α-cristobalite SiO2(101) with 4.9 single silanols per nm², reaction O-Ta(NMe2)4* + H → O-Ta(NMe2)3(NMeCH2)* + H2 (hydrogen abstraction by a radical; following O-H* + Ta(NMe2)5 → O-Ta(NMe2)4* + HNMe2; the grafted Ta is bonded to one O of the surface), 1.63 nm² cell / r2SCAN+rVV10 (remark: not checked against measurements) / ΔE$_{ads}$ before reaction (negative if bound): -0.08 eV / energy change on going from the separated reactants to the separated products: -0.81 eV / reaction energy ΔE, separated reactants → adsorbed products (before desorption): -0.84 eV / desorption energy E$_{des}$ (gaseous product): 0.03 eV
Sc at the (10-11)[1-210] symmetric tilt grain boundary in hcp Ru, substituting for Ru 2.3 Å from the boundary plane, one solute atom per 0.66 nm² / DFT-r2SCAN (remark: this method missed its lab check) / solute segregation energy, referenced to a substitutional site in bulk Ru (negative values favour segregation): -0.25 eV
inward diffusion of O at the Cu(110) surface, 1.8 O atoms/nm², from its most stable site up to 2.15 Å deep to that 2.15 to 4.3 Å deep / r2SCAN+rVV10 + harmonic transition-state theory on rescaled rev-vdW-DF2 geometries and vibrations / log₁₀(k/s⁻¹) at 200 °C: 4.7 / log₁₀(k/s⁻¹) at 300 °C: 6.1 / log₁₀(k/s⁻¹) at 400 °C: 7.1
dissociative ionization of gaseous BOF$_{2}$ into BOF + F⁺ + 2 e⁻ by electron impact / B2GP-PLYP-D3(BJ)//ωB97X-D3(BJ) (remark: not checked against measurements) / thermochemical threshold E$_{th}$(0 K): 20.44 eV
β-silicon nitride, Mn$_{Si}$, charge +1, spin 1, about Cs symmetry, nucleus: Si with 4 N at 1.72 to 1.75 Å, 2.95 Å from the atom with the most spin, mean of 2 alike / DD-PBE0 on HSE06 geometries / Voronoi spin population of the atom: 0.008 electrons
cobalt (Co) [Fm$\bar{3}$m], C bound to a monovacancy, FM state, C 5-fold coordinated to Co / RPBE (remark: not checked against measurements) / binding energy of interstitial carbon to the vacancy excluding ZPE (positive for attraction): 0.13 eV / vacancy trapping energy of interstitial carbon with zero-point correction (positive when trapping is favorable): 0.14 eV
c-indium oxide, F$_{i}$, charge 0, spin 1/2, about C1 symmetry, nucleus: In with 6 O at 2.16 to 2.26 Å and 1 F at 2.17 Å, 2.17 Å from the atom with the most spin / DFT-HSE06 (remark: the isotropic part lacks core polarization) / indium-115 isotropic HFC constant: -67.1 MHz / axial component of the ¹¹⁵In hyperfine tensor, (A∥ − a$_{iso}$)/2: -1.15 MHz
bare tungsten(110) versus amorphous SiO$_{2}$, OH coverage 4.1 nm⁻², initial uptake of tris(dimethylamino)silane with no inhibitor, precursor pressure of 10 Pa / transition-state theory on optB88-vdW//r2SCAN+rVV10 (no better than guessing on published processes) (remark: r2SCAN+rVV10 missed its lab check on sticking probabilities; first steps on ideal surfaces, not a film's selectivity; one patch of a glass that a learned potential made; the slab has a lower form; this approach missed its lab check on selectivity; uptake on W(110) may be too high) / log10 of the uptake rate ratio of W(110) to SiO$_{2}$ at 150 °C: 0.2 / log10 of the uptake rate ratio of W(110) to SiO$_{2}$ at 250 °C: 1.2 / log10 of the uptake rate ratio of W(110) to SiO$_{2}$ at 350 °C: 2.2
mono-H-terminated Si(100)-(2×1) (one H bonded to each dimer atom), etch step (*Ge)(*Si)(*SiH)SiH + H2O2(g) → (*Ge)(*Si)SiH(OH) + *SiH(OH) (H2O2 breaking the Si-Si dimer bond; Ge in place of one of the site's Si neighbours), surface unit cell of 1.18 nm² / ωB97M-V//r2SCAN+rVV10 (remark: not checked against measurements) / adsorption energy of the reactant in the initial state, negative when bound: -0.25 eV / ΔE from the separated reactants to the product: -5.37 eV
hydroxylated α-Al$_{2}$O$_{3}$(0001) (15.3 bridging OH/nm²), surface Al atom (bonded to 6 O, and to Al of the adsorbate; 3.1 Å below the adsorbate-free surface's top heavy atom) beside the adsorbed product of the step O-H* + (O)2AlCl* → (O)3Al* + HCl (earlier: AlCl3 monomer binds at O-H and loses Cl as HCl, then the grafted group loses Cl as HCl to another O-H), coverage = 0.73/nm2 / r2SCAN+rVV10 (remark: the product may have lower forms) / length of the shortest aluminum–oxygen bond: 1.87 angstrom / length of the longest aluminum–oxygen bond: 1.92 angstrom / Al–Al bond length to the adsorbate: 2.68 angstrom
decomposition of adsorbed (CH$_{3}$)$_{3}$CNH$_{2}$ to adsorbed CH$_{3}$C(CH$_{3}$)CH$_{3}$ and NH$_{2}$ over the Mo/N-terminated (001) surface of β-Mo$_{2}$N / RPBE//rev-vdW-DF2 / activation energy from the adsorbed reactant: 1.45 eV / E$_{TS}$ − E(gas-phase reactant): 0.99 eV
isolated neutral Sn–W diatomic system, lowest-energy state found, zero impact parameter, as a function of c.m. collision energy / scalar-relativistic MP2 (remark: not checked against measurements; lacks spin-orbit coupling, which matters here) / closest-approach distance at 1 eV: 2.049 angstrom / closest-approach distance at 3 eV: 1.964 angstrom / closest-approach distance at 10 eV: 1.757 angstrom / closest-approach distance at 30 eV: 1.523 angstrom / closest-approach distance at 100 eV: 1.241 angstrom
the reaction Ta(CH3)3Cl2* + AlCl2* → Ta(CH3)3Cl* + AlCl3* on Al-terminated Al3Ta(110) / optB88-vdW//rev-vdW-DF2 (remark: this method puts whole depositions too far uphill; an adsorbed state has a lower form, perhaps behind a barrier) / reaction energy at infinite separation of the adsorbed species: -2.14 eV
amorphous phase of In-Ga-Zn-O with 4:2:3 cation stoichiometry, O atom (bonded to 2 Ga and 1 Zn at 1.80 to 1.98 Å), sample 3, generated by quenching, no defect introduced / LAK on r2SCAN geometries (remark: such values missed their lab check; a learned potential made the glass) / ¹⁷O NMR quadrupolar coupling parameter C_Q: 5.02 MHz
isolated neutral Ag–In diatomic system, lowest electronic state found, classical scattering, repulsive part of the potential, vs. center-of-mass energy / scalar-relativistic LDA (remark: not checked against measurements) / elastic momentum-transfer cross section Q$_{m}$ at 100 eV: 5.34 Å² / elastic momentum-transfer cross section Q$_{m}$ at 300 eV: 3.46 Å² / elastic momentum-transfer cross section Q$_{m}$ at 1000 eV: 1.93 Å² / elastic momentum-transfer cross section Q$_{m}$ at 3000 eV: 1.06 Å²
gaseous IF4, name: iodine tetrafluoride / ωB97M-V without VV10//ωB97X-D3(BJ) / μ: 1.39 D
gas-phase reaction [GaBr]2 → 2 GaBr / a collision-limit estimate on CCSD(T)//PBE0-D3(BJ) (remark: not checked against measurements) / log10 k$_{∞}$ (s⁻¹), upper bound, 200 °C: 9.6 / log10 k$_{∞}$ (s⁻¹), upper bound, 300 °C: 10.8 / log10 k$_{∞}$ (s⁻¹), upper bound, 400 °C: 11.6
(Gd, Nb) co-doped monoclinic Hf$_{0.5}$Zr$_{0.5}$O$_{2}$ (P21/c) with 12.5% Gd and 12.5% Nb on the cation sites, zero pressure, one Hf$_{12}$Zr$_{12}$Gd$_{4}$Nb$_{4}$O$_{64}$ SQS / DFT-PBEsol (remark: not checked against measurements) / direction-averaged optical permittivity: 5.31
bare W(110) vs. β-Si$_{3}$N$_{4}$(0001), σ(OH) = 6.0 nm⁻², σ(NH) = 6.0 nm⁻², initial uptake of tetrakis(dimethylamido)hafnium after the inhibitor acetylacetone (enol) (100 Pa; a layer with a one-molecule gap in each cell wherever it stays), precursor pressure of 10 Pa / transition-state theory on rev-vdW-DF2//r2SCAN+rVV10 (no better than guessing on published processes) (remark: this method missed its lab check on sticking probabilities; first steps on ideal surfaces, not a film's selectivity; the slab has a lower form; this approach missed its lab check on selectivity; uptake on W(110) is rough) / log₁₀ of the uptake-rate ratio of W(110) to hydroxylated Si$_{3}$N$_{4}$ at 150 °C: -5.6 / log₁₀ of the uptake-rate ratio of W(110) to hydroxylated Si$_{3}$N$_{4}$ at 250 °C: -6.6 / log₁₀ of the uptake-rate ratio of W(110) to hydroxylated Si$_{3}$N$_{4}$ at 350 °C: -6.9
amorphous InGaZnO$_{4}$ quenched at 3 K/ps, O atom (bonded to 1 In, 2 Ga and 1 Zn; 4.00 Å from the defect) at interstitial H (charge -1; as a hydroxyl; nearest metals Zn at 2.2 Å, In at 2.6 Å, Ga at 2.6 Å, In at 2.7 Å and In at 2.8 Å) / DFT-r2SCAN (remark: such values missed their lab check; a learned potential made the glass; metals trap two of the electrons, and in HSE06 such forms are almost never as stable as charge +1; includes a lasting rearrangement of the glass) / ¹⁷O NMR quadrupolar coupling parameter C_Q: -2.22 MHz / η$_{Q}$: 0.44
Al(C2H5)2(EtCp) adsorbed on Al-terminated RuAl(100) / RPBE//rev-vdW-DF2 (remark: the same calculation in rev-vdW-DF2 missed its lab check) / surface binding energy of the adsorbate, E$_{b}$ (negative if bound): 0.10 eV / formation energy w.r.t. Al(s) + CH$_{4}$(g) + H$_{2}$(g): 11.34 eV
TiN(111), with a full layer of O in the places of the next N, after adsorbing 12.9 F per nm², surface unit cell of 0.93 nm² / r2SCAN+rVV10 (remark: a rebuilt layer, which a real surface needn't reach) / ⟨q$_{Bader}$⟩, added F, CN_Ti = 1: -0.57 e / r(F-Ti), average bond length for added F atoms bonded to 1 Ti: 1.742 angstrom
first intermediate (INT1) of the SiH$_{2}$(OH)-SnH$_{3}$ + OH⁻ reaction in water (Si–Sn bond cleavage, cluster model of SiGeSn), 3 further explicit waters, etchant at 1 mol/L, associative path; at this point: adduct / B3LYP-D4/C-PCM / r(Si–Sn_leaving): 2.628 angstrom
gaseous GaCl, name: gallium monochloride / binary-encounter-Bethe (BEB) theory on Hartree-Fock orbitals with an ωB97M-V threshold (remark: not checked against measurements) / total electron-impact ionization cross section Q$_{ion}$(10 eV): 0.00143 Å² / total electron-impact ionization cross section Q$_{ion}$(12 eV): 0.337 Å² / total electron-impact ionization cross section Q$_{ion}$(15 eV): 1.41 Å² / total electron-impact ionization cross section Q$_{ion}$(20 eV): 3.10 Å² / total electron-impact ionization cross section Q$_{ion}$(30 eV): 4.99 Å² / total electron-impact ionization cross section Q$_{ion}$(50 eV): 6.34 Å²